Relaxed structures from a DFT study of the etch step CF4(g) → CF3 (on 1 Au) + F (on 3 Au) (CF4 breaking its C-F bond) on bare Au(111)

They can include metastable forms and reference structures, such as a clean host or a free molecule. Learned potentials proposed many of the starting structures, and made any amorphous part.

A slab (Au64CF4), relaxed in r2SCAN+rVV10 with the first 32 atoms held:
69
Lattice="11.5975 0 0 -5.7987 10.0437 0 0 0 25" pbc="T T F"
Au 0 1.674 6
Au 2.899 1.674 6
Au 5.799 1.674 6
Au 8.698 1.674 6
Au -1.45 4.185 6
Au 1.45 4.185 6
Au 4.349 4.185 6
Au 7.248 4.185 6
Au -2.899 6.696 6
Au 0 6.696 6
Au 2.899 6.696 6
Au 5.799 6.696 6
Au -4.349 9.207 6
Au -1.45 9.207 6
Au 1.45 9.207 6
Au 4.349 9.207 6
Au 1.45 0.837 8.367
Au 4.349 0.837 8.367
Au 7.248 0.837 8.367
Au 10.148 0.837 8.367
Au 0 3.348 8.367
Au 2.899 3.348 8.367
Au 5.799 3.348 8.367
Au 8.698 3.348 8.367
Au -1.45 5.859 8.367
Au 1.45 5.859 8.367
Au 4.349 5.859 8.367
Au 7.248 5.859 8.367
Au -2.899 8.37 8.367
Au 0 8.37 8.367
Au 2.899 8.37 8.367
Au 5.799 8.37 8.367
Au 2.887 0.006 10.714
Au 5.793 0.006 10.713
Au 8.691 0.005 10.717
Au 11.588 0.005 10.718
Au 1.44 2.517 10.718
Au 4.34 2.516 10.717
Au 7.241 2.516 10.716
Au 10.139 2.516 10.718
Au -0.008 5.025 10.718
Au 2.891 5.026 10.719
Au 5.789 5.026 10.717
Au 8.689 5.025 10.717
Au -1.458 7.534 10.714
Au 1.442 7.536 10.718
Au 4.34 7.537 10.717
Au 7.239 7.538 10.717
Au -0.012 1.681 13.11
Au 2.886 1.682 13.108
Au 5.787 1.681 13.107
Au 8.687 1.681 13.109
Au -1.462 4.194 13.111
Au 1.436 4.192 13.113
Au 4.335 4.19 13.113
Au 7.234 4.19 13.107
Au -2.914 6.702 13.106
Au -0.011 6.703 13.109
Au 2.888 6.701 13.113
Au 5.785 6.702 13.106
Au -4.363 9.213 13.109
Au -1.461 9.215 13.085
Au 1.438 9.213 13.108
Au 4.335 9.213 13.108
F -1.566 7.845 16.255
F -2.702 9.686 16.321
F -0.541 9.743 16.423
C -1.623 9.064 16.773
F -1.685 8.978 18.091
